Calculated properties

Crystal & System & Functional & Remark & Maximum depth d$_{max}$ of Kr below the topmost host atom (negative above it) [Å] & Distance of closest approach between the projectile and any Cu atom [Å] & Maximum recoil energy of any Cu target atom [eV] \\
\hline
clean Cu(111) & one impact of a neutral 25 eV Kr atom, impacting along the normal, in-plane distances 0.71 Å and 1.90 Å from two uppermost Cu atoms, at 0 K & r²SCAN molecular dynamics & one trajectory, not a mean & -0.74 & 1.61 & 12.71 \\